Within HSE06+SOC, electrons in the conduction band of RbSbS2 [P-1, no. 2] is found to have a largest ratio of power factor to scattering time at 300 K of 21 ×10¹⁰ W/(m K² s), a largest ratio of power factor to scattering time at 600 K of 41 ×10¹⁰ W/(m K² s) and a largest ratio of power factor to scattering time at 900 K of 53 ×10¹⁰ W/(m K² s).